{"formula": "rock-salt PbSe", "sg": "Fm-3m", "case": "+4.5% shear strain between [110] and [001]", "xc": "rVV10", "lowest Γ-point phonon frequency excluding acoustic modes (imaginary reported as negative) [cm-1]": 29.33}
{"formula": "Hg4CdSeTe4", "sg": "R3m", "case": "+2.4% shear strain between [11-20] and [0001]", "xc": "Stillinger-Weber (force field)", "lowest Γ-point phonon frequency excluding acoustic modes (imaginary reported as negative) [cm-1]": 23.28}
{"formula": "Ca4ZnO5", "sg": "I4", "case": "+5.4% shear strain between [001] and [110]", "xc": "MACE-MPA-0+D3(BJ) (machine-learned potential)", "lowest Γ-point phonon frequency excluding acoustic modes (imaginary reported as negative) [cm-1]": 113.8}
{"formula": "Bi1 P4 Sb3 Se4", "sg": "#1", "case": "constrained to the BiSb3P4S4 lattice", "xc": "rVV10", "lowest Γ-point phonon frequency excluding acoustic modes (imaginary reported as negative) [cm-1]": 25.39}
{"formula": "K1 P1 Zn1", "sg": "#194", "case": "constrained to the RbZnP lattice", "xc": "HSE", "lowest Γ-point phonon frequency excluding acoustic modes (imaginary reported as negative) [cm-1]": 45.65}
{"formula": "TiMo2", "sg": "Cmcm", "xc": "PET-OMAD-S (machine-learned potential)", "lowest Γ-point phonon frequency excluding acoustic modes (imaginary reported as negative) [cm-1]": 148.3}
{"formula": "AgCu2Br4", "sg": "I-4", "xc": "GFN1-xTB (tight binding)", "lowest Γ-point phonon frequency excluding acoustic modes (imaginary reported as negative) [cm-1]": 38.15}
{"formula": "CaZnO2", "sg": "P3121", "xc": "rigid-ion Morse (force field)", "lowest Γ-point phonon frequency excluding acoustic modes (imaginary reported as negative) [cm-1]": -56.73}
{"formula": "Ag2 Ti1", "sg": "#191", "xc": "EAM (force field)", "lowest Γ-point phonon frequency excluding acoustic modes (imaginary reported as negative) [cm-1]": -31.32}
{"formula": "C3 Si1 Ti1 V1", "sg": "#156", "xc": "GGA-PBEsol", "lowest Γ-point phonon frequency excluding acoustic modes (imaginary reported as negative) [cm-1]": 97.04}
{"formula": "Ge1 Pb5 Sn2", "sg": "#6", "case": "(001) in-plane biaxial strain of +3%", "xc": "PET-OMat-S (machine-learned potential)", "lowest Γ-point phonon frequency excluding acoustic modes (imaginary reported as negative) [cm-1]": 10.77}
{"formula": "SiC", "sg": "Imm2", "case": "at 8 GPa", "xc": "GGA-PBEsol", "lowest Γ-point phonon frequency excluding acoustic modes (imaginary reported as negative) [cm-1]": 299.2}
{"formula": "Al3 Ir1 Pd2 Y3", "sg": "#189", "xc": "GGA-PBEsol", "lowest Γ-point phonon frequency excluding acoustic modes (imaginary reported as negative) [cm-1]": 89.24, "e-ph resistivity at 300 K (I ∥ ab) [micro-ohm cm]": 60.64, "phonon resistivity ρ_ph parallel to c at T = 300 K [micro-ohm cm]": 22.19, "electron-phonon coupling constant λ": 0.365, "electron mean free path λ (300 K) [nm]": 4.822}
{"formula": "ordered Al2Zr0.5Ti0.5O5", "sg": "#38", "xc": "r²SCAN", "lowest Γ-point phonon frequency excluding acoustic modes (imaginary reported as negative) [cm-1]": 84.04}
{"formula": "Pt1 Ru2 Sc3", "sg": "#65", "xc": "PET-OMat-S (machine-learned potential)", "lowest Γ-point phonon frequency excluding acoustic modes (imaginary reported as negative) [cm-1]": 98.10}
{"formula": "Ag1 Au3 Br3 I1", "sg": "#8", "xc": "r²SCAN", "lowest Γ-point phonon frequency excluding acoustic modes (imaginary reported as negative) [cm-1]": 14.90, "average ε_∞": 4.214, "n_∞ (orientational average)": 2.053}